Compound	Space group	Case	Theory	Result
NbCr₅RuPd	Pmm2, no. 25	-	PET-OMat-S (machine-learned potential)	transverse speed of sound in a polycrystal 2.922 km/s; elastic Debye temperature 409.1 K
Ca₄CuAg₃Te₄F₄	I4̄2m, no. 121	-	SOGGA	mean electron effective mass 0.20 electron masses
CdI2-type HfTe₂	-	Ca_Hf, 1 in 9	rVV10	density of states within about 0.4 eV of the Fermi level 0.293 states/eV per atom
Sn₂Ge₂RuP₄	P1, no. 1	-	MS-PBEl	mean electron effective mass 0.21 electron masses
Hf₃Sn₂S₂Se₈	P3̄m1, no. 164	-	HSE06+D3(BJ)	calculated widest gap near the Fermi level 0.812 eV; calculated gap between filled and empty levels 0.812 eV
Ti2MoCu	P4/mmm	Mg substituting for Ti, 1 in 16	DFT (PBEsol)	density of states within about 0.4 eV of the Fermi level 0.936 states/eV per atom
Ti2Ni3Cu3	R32	(10-10) surface, 7.8 Å film	DFT-LDA	density of states within about 0.2 eV of the Fermi level 0.700 states/eV per atom
Hf5Zn3	P4/mmm	neutral Hf vacancy (14-fold site), 32-atom cell	r2SCAN meta-GGA	largest shift of a host atom 0.284 Å